DFT results

Calculations on rhombohedral K5CuSb2 (R-3m) with PBE+D3(BJ) yield a V/N of 34 Å3/atom.

Calculations on orthorhombic Fe5CoNi2 (Cmm2) with DFT-r2SCAN (remark: doubtful: it includes the strain energy of another functional's geometry) yield a formation energy of 0.0 eV atom⁻¹.

With DFT (LDA), we obtain for a rhombohedral AuAg3(11-20) slab (R-3m) (5.8-Å-thick slab) (remark: doubtful: it includes the strain energy of another functional's geometry) a specific surface energy of 1.7 J m⁻².

Calculations on monoclinic Ni8GeSi3 (Pm) with DFT-r2SCAN yield an electronic density of states near the Fermi level (within about 0.4 eV) of 0.410 states/eV per atom.

With PET-OMat-S (machine-learned potential), we obtain for a neutral Zn-on-Ni antisite (Zn(Ni)) in cubic ZrNi4Zn (F-43m) (vs. pure elements, 24 atoms/cell) a formation energy of 0.2 eV.

With EAM (force field), we obtain for Ta3WMo2 (Amm2) a lowest zone-center optical phonon frequency (negative if imaginary) of 81.03 cm⁻¹.

With DFT-PBE, we obtain for the (11-20) surface of LaTiAl4 (P6/mmm) (8.9 Å film) a work function φ of 4.0 eV.

With PET-OMAD-S (machine-learned potential), we obtain for a trigonal Ti2C(11-20) slab (R-3m) (7.6-Å-thick slab) a specific surface energy of 2.9 J m⁻².

With DFT (LDA), we obtain for Mn incorporated on the Cu sublattice (Mn(Cu)) (site 1 of 2) in kesterite-type Cu2ZnGeSe4 (25% Mn doping) a total spin moment per cell of 4.094 μB and a max. atomic spin moment ms of 3.489 μB.

With DFT-PBEsol, we obtain for Cs3KPb2O6 (Pm) a calculated VBM–CBM gap of 1.5 eV.

With DFT-PBEsol, we obtain for Sn incorporated on the In sublattice (Sn(In)) (site 3 of 3) in rhombohedral In3GaO6 (R3) (1 in every 12 substituted) a cell parameter a of 5.395 Å, a length of lattice vector c of 14.21 Å, an avg. dopant–NN distance (6 neighbors) of 2.121 Å and a per-atom volume change ΔV/V0 of 0.904 %.

With SevenNet-l3i5 (machine-learned potential), we obtain for tetragonal MgGaN (P4/nmm) a stiffness matrix element C44 of 30.40 GPa.

With r²SCAN+rVV10, we obtain for a sheet of PbSnO2 (Pmma) (1 layer) an ionization potential (IP) of 4.9 eV.

With DFT-PBE, we obtain for a tetragonal HfCoNiSi2(100) slab (I-4m2) (7.5-Å-thick slab) an electronic density of states near the Fermi level (within about 0.2 eV) of 0.785 states/eV per atom.

Calculations on rhombohedral MgZnSnGeO6 (R3) with SevenNet-l3i5 (machine-learned potential) yield a V/N of 11 Å3/atom.

With DFT-PBE, we obtain for the (010) surface of Ba2AlAs (Amm2) (10.2 Å film) a specific surface energy of 0.6 J m⁻².